Compound, Space group, Case, experiment, Theory, Result
wurtzite-kesterite ZnAg2SiS4, -, -, "density 4.366 g/cm³ (monoclinic, calculated from X-ray cell)", r²SCAN, crystallographic density D_x 4.36 g/cc; energy relative to the most stable decomposition products -15 meV atom⁻¹; cohesion energy 3.58 eV per atom
Sc2VC2, C2/c, -, -, r²SCAN, crystallographic density D_x 4.03 g/cc; energy relative to the most stable decomposition products -8 meV atom⁻¹; cohesion energy 6.23 eV per atom; density of states at the Fermi energy 0.44 per eV per atom
MoY2O5, "Pnma, orthorhombic", -, -, r²SCAN, crystallographic density D_x 6.49 g/cc; energy relative to the most stable decomposition products 111 meV atom⁻¹; cohesion energy 6.67 eV per atom
TiSnS3, Pnma, -, -, r2SCAN+rVV10, crystallographic density D_x 4.06 g/cc; energy relative to the most stable decomposition products -1 meV atom⁻¹; cohesion energy 4.64 eV per atom
GaSc23Ba24O60, "Pm, monoclinic", -, -, r²SCAN, crystallographic density D_x 5.29 g/cc; energy relative to the most stable decomposition products 25 meV atom⁻¹; cohesion energy 6.30 eV per atom
Sn3Ba4O10, "I4/mmm, tetragonal", no spin, -, r²SCAN, crystallographic density D_x 6.91 g/cc; cohesion energy 5.25 eV per atom
GaAcN, "R-3m, rhombohedral", -, -, r²SCAN, crystallographic density D_x 8.14 g/cc; energy relative to the most stable decomposition products -35 meV atom⁻¹; cohesion energy 4.77 eV per atom; density of states at the Fermi energy 0.05 per eV per atom
strontium magnesium tungstate, "P2_1/c, monoclinic", -, -, r2SCAN+rVV10, crystallographic density D_x 6.50 g/cc; energy relative to the most stable decomposition products -58 meV atom⁻¹; cohesion energy 6.20 eV per atom
ZnMnO5P, "C2/c, monoclinic", -, -, r2SCAN+U, crystallographic density D_x 4.25 g/cc; energy relative to the most stable decomposition products 25 meV atom⁻¹
Ir8Fe3, "C2/m, monoclinic", -, -, r²SCAN, crystallographic density D_x 18.79 g/cc; energy relative to the most stable decomposition products 49 meV atom⁻¹; cohesion energy 6.53 eV per atom; density of states at the Fermi energy 0.80 per eV per atom
Zn9Rh2Pr, "I4_1/amd, tetragonal", -, -, r2SCAN+rVV10, crystallographic density D_x 8.39 g/cc; energy relative to the most stable decomposition products 5 meV atom⁻¹; density of states at the Fermi energy 0.43 per eV per atom
HfSn, P213, -, -, r2SCAN+rVV10, crystallographic density D_x 11.12 g/cc; energy relative to the most stable decomposition products 103 meV atom⁻¹; cohesion energy 5.42 eV per atom; density of states at the Fermi energy 0.85 per eV per atom